According to DFT (r2SCAN), SnPtSe (Pca21, No. 29) has a heat of formation of -0.64 eV/atom.
At the HSE06+D3 level, barium disulfide (P63/mmc, No. 194) shows a magnetic moment per atom of 0.00 μ_B/atom.
At the DFT (PBEsol) level, the (10-13) facet of NbDyB4 (P6/mmm, No. 191) shows an electron work function of 3.28 eV.
At the hybrid DFT (HSE06) level, KAsP2O7 (P21/c, No. 14) shows a calculated bandgap energy of 6.21 eV.
At the DFT (r2SCAN) level, the (010) facet of TcNb9Hf2 (Pmm2, No. 25) shows a surface energy σ of 2.19 J/m2.
According to DFT (r2SCAN), the (111) facet of CrMoB2 (Amm2, No. 38) has a surface energy σ of 2.78 J/m2.
At the DFT (r2SCAN) level, Be2GeO4 (Pc, No. 7) (temperature: 300) shows a r2SCAN Boltzmann-transport lattice thermal conductivity κl along the best-conducting direction at 300 K of 60.26 W m-1 K-1, a directionally averaged lattice thermal conductivity κl at 300 K for a monoisotopic composition (Peierls–Boltzmann equation, r2SCAN) of 55.21 W m-1 K-1, a four-phonon (4ph) share of scattering among the phonons responsible for heat transport at 300 K from the Peierls–Boltzmann equation in r2SCAN of 2.0 %, a phonon MFP at 50% of cumulative κL at 300 K from the Boltzmann transport equation with r2SCAN of 267.2 nm, a r2SCAN-BTE κl ∥ a at 300 K of 52.79 W m-1 K-1 and a BTE-calculated b-direction phonon thermal conductivity κph at 300 K in r2SCAN of 42.76 W m-1 K-1.
At the DFT (r2SCAN) level, the (103) facet of tricopper germanide (I4/mmm, No. 139) shows an electron work function of 4.67 eV. When Cu3Ge (Pmmn) is measured, the work function is 4.47 eV (epitaxial film on sapphire, average value, Kelvin probe force microscopy).